* LuBiO₂ (#166): HSE06 theoretical band gap Eg 0.0 eV
* ZrNiCu₄ (#216): PET-OMat-S (machine-learned potential) bulk modulus K 140 GPa
* SbNO (#9), -0.5% biaxial strain parallel to (001): PBEsol lowest zone-centre optic mode frequency (negative when imaginary) 128.7 cm-1, mean clamped-ion dielectric constant 4.386, n∞ (orientational average) 2.094
* CdPb₂SnTe₄ (#10): PET-MAD-S 1.6 (machine-learned potential) arithmetic mean of the Voigt and Reuss shear moduli 19.91 GPa, polycrystalline Young's modulus (Hill) 51.35 GPa, VRH Poisson's ratio 0.289, polycrystalline longitudinal sound velocity 3.023 km s⁻¹, polycrystalline transverse sound velocity 1.646 km s⁻¹, Debye temperature derived from elastic moduli 171.0 K
* Pt₃Pd (#139): r²SCAN (remark: without LO-TO splitting) highest optical phonon frequency at Γ 201 cm-1
* GeZr₂S₃Se₃ (#156), +0.75% biaxial strain parallel to (101̄0): HSE06 theoretical smallest direct gap 1.448 eV
* FeTe (iron telluride) (#194), constrained to the PdTe lattice: PBEsol theoretical band gap Eg 0.0 eV
* MgGa₄As₄Se (#160): HSE06 theoretical smallest direct gap 1.091 eV
* MgBeAsH (#156): r²SCAN ΔEf -0.3 eV atom⁻¹
* BaB₂GeO₆ (#148): PBEsol bulk modulus K 119 GPa
* Bi₂Sb₂S₂TeSe₃ (#8): LDA (remark: doubtful: it includes the strain energy of another functional's geometry) energy of mixing ΔE_mix (reference states: BiSbSTe₂ and BiSbSSe₂, both in space group Cm) -5.065 meV/atom
* RbAgHfF₆ (#149): PET-MAD-S 1.6 (machine-learned potential) bulk modulus K 25 GPa
* CaO₃ (#41): HSE06 ΔEf -1.4 eV atom⁻¹
* Sr₂YAgTe₄ (#10): PBEsol mean atomic volume 32 A^3/atom
* HYSe₂ (#160): PBEsol ΔEf -0.8 eV atom⁻¹
* B₂Al₂NAs₂P (#1): PBEsol mean atomic volume 14 A^3/atom
* LiZn₂InSe₄ (#121): optB88-vdW (remark: doubtful: it includes the strain energy of another functional's geometry) ΔEf -0.8 eV atom⁻¹
* CoPdSi (#216): PET-OMat-S (machine-learned potential) (remark: without LO-TO splitting) highest optical phonon frequency at Γ 360 cm-1
* Hf₂TaMo₃ (#99): PBEsol mean atomic volume 17 A^3/atom
* TaRh3 (P63/mmc), on the lattice of WRh3: r²SCAN (remark: without LO-TO splitting) highest optical phonon frequency at Γ 272 cm-1
* CaBe₂PAs (#107): HSE06 ρ_calc 3.310 g/cm3, average nearest-neighbor distance ⟨dNN⟩ 2.412 Å, cell length a 3.648 Å, c 12.37 Å, mean distance d_avg of the 20 nearest atoms from the Ca site 3.416 Å
* Mo4SnPN2 (P-6m2): r²SCAN+SOC ΔEf -0.2 eV atom⁻¹
* Na₈SF₆ (#148), constrained to the Ag₈SF₆ lattice: B3LYP+SOC theoretical smallest direct gap 3.973 eV
* MgCdZnO₃ (#160): r²SCAN+rVV10 theoretical smallest direct gap 0.991 eV
* L12 TiCo₃, -1.5% biaxial strain parallel to (001): r²SCAN (remark: doubtful) total magnetic moment per atom 0.7 μB/atom
* Cs₂GeF₂Cl₄ (#139): r²SCAN mean atomic volume 28 A^3/atom
* Ti₄Mn (#87): r²SCAN+rVV10 density of states N(E) averaged over approximately EF ± 0.2 eV 1.104 states/eV per atom
* Ga₄N₃As (#156), +1.5% biaxial strain parallel to (101̄0): PBEsol electron-phonon resistivity at 300 K 52 μΩ cm
* RuPSe (P21/c), at 9 GPa: PBEsol lowest zone-centre optic mode frequency (negative when imaginary) 136.4 cm-1
* β-strontium bromide: rVV10 theoretical smallest direct gap 4.177 eV
* BaCa₂SrTaNbO₉ (#156): r²SCAN ρ_calc 5.111 g/cm3, average nearest-neighbor distance ⟨dNN⟩ 2.097 Å, cell length a 5.788 Å, c 8.098 Å, average distance d_avg from Ba to the 9 nearest atoms 2.871 Å, average distance d_avg from Ca to the 9 nearest atoms 2.766 Å
* MoN₂F₄ (#2), -1.6% strain applied along the [100] axis: LDA+SOC total magnetic moment per atom 0.3 μB/atom